Mobile electrons in orthorhombic Cs2 S4 Zn3 (Ibam) was studied in r2SCAN with spin–orbit coupling, where its maximum power factor per unit relaxation time (PF/τ) for Seebeck magnitudes ≥ 100 μV/K at 300 K equals 5.2 ×10¹⁰ W/(m K² s) and its maximum power factor per unit relaxation time (PF/τ) for Seebeck magnitudes ≥ 100 μV/K at 600 K equals 19 ×10¹⁰ W/(m K² s).